Simulation summary

orthorhombic HfTe4Ti (Imma), (110) facet, thickness t = 11.0 Å
functional: DFT (PBEsol)
calculated energy band gap: 0.00 eV

ZrNb4Mn5 (P4/mmm), (101) surface, 11.9 Å film
functional: HSE06 hybrid DFT
calculated energy band gap: 0.00 eV

AlLaMgNi, film, in (110) orientation,, slab thickness of about 8 Å, indexed in the ordered cell, Al atoms nearest the surface replaced with Ga
functional: HSE06 hybrid DFT
calculated energy band gap: 0.00 eV

orthorhombic Cd3Mg2Se2Te3 (Imm2), (010) facet, thickness t = 6.7 Å
functional: HSE06 hybrid DFT
calculated energy band gap: 2.30 eV

ScHf2Rh4Zn (R-3m), (10-10) surface, 5.2 Å film
functional: HSE12s
calculated energy band gap: 0.00 eV

trigonal Ge3NiPt2Ti3 (P3m1), (11-20) facet, thickness t = 6.2 Å
functional: N12-SX
calculated energy band gap: 0.00 eV

orthorhombic As2HfW (Pmc21)
functional: DFT (PBEsol)
calculated energy band gap: 0.00 eV

Sr2MgSn (Fm-3m), (110) surface, 11.3 Å film
functional: TM
calculated energy band gap: 0.00 eV

AuCa2Pd, film, in (010) orientation,, ~9 Å thick, indexed on the ordered crystal's axes
functional: HISS+SOC
calculated energy band gap: 0.00 eV

Ag4Cu (P4/mmm), (110) surface, 4.0 Å film
functional: DFT-LDA
calculated energy band gap: 0.00 eV

orthorhombic Co2Y2Zn (Immm)
functional: HSE06 hybrid DFT
calculated energy band gap: 0.00 eV

InAl3Sb2As2 (P1)
functional: r2SCANh
calculated energy band gap: 1.29 eV

LaPdGa2Al4 (P4/mmm)
functional: HSE06 hybrid DFT
calculated energy band gap: 0.00 eV

TaWMo4 (Cmmm), (100) surface, 6.7 Å film
functional: r2SCAN meta-GGA
calculated energy band gap: 0.00 eV

tetragonal BrCs2N3 (P4/mbm), (100) facet, thickness t = 12.5 Å
functional: HSE06 hybrid DFT
calculated energy band gap: 4.85 eV

tetragonal NiPdSn4 (P4/mmm), (101) facet, thickness t = 14.6 Å
functional: HSE06 hybrid DFT
calculated energy band gap: 0.00 eV

NaAlPb2O6 (R3)
functional: HSE06 hybrid DFT
calculated energy band gap: 1.81 eV

rhombohedral Ir2MgZn6 (R-3m), (11-20) facet, thickness t = 14.6 Å
functional: HSE06 hybrid DFT
calculated energy band gap: 0.00 eV

Hf2FeCu (Fm-3m), (110) surface, 6.7 Å film
functional: HSE06 hybrid DFT
calculated energy band gap: 0.00 eV

monoclinic S6Sr (C2/c)
functional: DFT (PBEsol)
calculated energy band gap: 1.39 eV

tetragonal Ag3Cu2 (P4/nmm), (101) facet, thickness t = 5.6 Å
functional: HSE12
calculated energy band gap: 0.00 eV

orthorhombic Ga2InSb3 (Cmc21)
functional: HISS+SOC
calculated energy band gap: 0.50 eV

monoclinic BrCl3F2SnTl2 (C2)
functional: r2SCAN+rVV10
calculated energy band gap: 3.03 eV

Pt3Cu4 (I4/mmm), (100) surface, 6.8 Å film
functional: r2SCAN meta-GGA
calculated energy band gap: 0.00 eV

cubic CrGa2Ir (Fm-3m)
functional: HSE06 hybrid DFT
calculated energy band gap: 0.00 eV

rhombohedral Br6Hg2NaRb (R-3), (11-20) facet, thickness t = 7.1 Å
functional: vdW-DF2
remark: doubtful: the cells may differ in a second way, such as a distortion that only some of them made, so their differences needn't come from the stated change
calculated energy band gap: 2.40 eV

tetragonal Al2WZn (I-4m2), (100) facet, thickness t = 9.2 Å
functional: HSE06 hybrid DFT
calculated energy band gap: 0.00 eV

tetragonal Al4As2GaSb3 (I-4m2), (100) facet, thickness t = 8.4 Å
functional: HSE06 hybrid DFT
calculated energy band gap: 1.29 eV

trigonal CrMo2N4V (P3m1), (11-20) facet, thickness t = 6.9 Å
functional: r2SCAN+rVV10
calculated energy band gap: 0.00 eV

rhombohedral MnPt3Sb8 (R-3), (0001) facet, thickness t = 7.4 Å
functional: HSE06 hybrid DFT
remark: not the ground state
calculated energy band gap: 0.00 eV

triclinic GeO12Si3Zn4 (P-1)
functional: HSE06 hybrid DFT
calculated energy band gap: 5.20 eV

trigonal Ba2H3I (P-3m1), (11-20) facet, thickness t = 8.9 Å
functional: WC
calculated energy band gap: 2.56 eV